We ran rev-vdW-DF2 on the band of the Si-N stretch of NH2 bonded to Si (one mode per cell) at the reacting site before the step N-H* + SiMe3(NMe2) → N-SiMe3* + HNMe2 on α-cristobalite SiO2(101) surface with 4.9 NH2/nm² (1.6 nm² cell) (remark: such values missed their lab check in r2SCAN+rVV10; one of several forms of this termination) and found that its harmonic frequency is 860 1/cm.
When the band of the Mo-F stretch of F bonded to Mo (the higher in wavenumber of 2 such; one mode per cell) at the reacting site before the step O-H* + O-MoF5* → (O)2MoF4* + HF (earlier: MoF6 binds at O-H and loses F as HF) on α-Al2O3(0001) (hydroxylated, bridging OH: 15.3 nm⁻²) (1.4 nm² cell) is calculated with DFT (PBEsol) (remark: such values missed their lab check in r2SCAN+rVV10), the harmonic frequency is 663 1/cm.
We ran PBEsol at r²SCAN's lattice on the H_i–Ta_Hf center in o-hafnia (space group Pca2_1, orthorhombic) (charge 0, C1 symmetry, local vibrational mode: the highest of 3, mainly a stretch of Ta-H) and found that its harmonic vibrational frequency is 1726 1/cm.
When a loss peak (mostly the rock of CH3 bonded to N) in the infrared difference spectrum (after less before, reacting groups only, field normal to the surface, 20 cm-1 line width) of the step N-Hf(NH2)(NEtMe)2* + NH3 → N-Hf(NH2)2(NEtMe)* + HNEtMe (earlier: Hf(NEtMe)4 binds at N-H and loses NEtMe as HNEtMe, then NH3 replaces the grafted group's NEtMe with NH2, releasing HNEtMe) on β-Si3N4(0001) with 6.0 NH2 and 6.0 NH per nm² (1.5 nm² cell) is calculated with r²SCAN+rVV10 (remark: such values missed their lab check in r2SCAN+rVV10; the product may have lower forms), the harmonic frequency is 1229 1/cm.
We ran r2SCAN meta-GGA on C on N's site next to interstitial H in BN (space group F-43m) (charge 0, Cs symmetry, local vibrational mode: the highest of 2, mainly a stretch of C-H) and found that its harmonic vibrational frequency is 3232 1/cm, its harmonic wavenumber with deuterium substituted for the hydrogen atom of the defect is 2377 1/cm and its harmonic wavenumber ν̃ with the defect's carbon-12 atom replaced by carbon-13 is 3223 1/cm.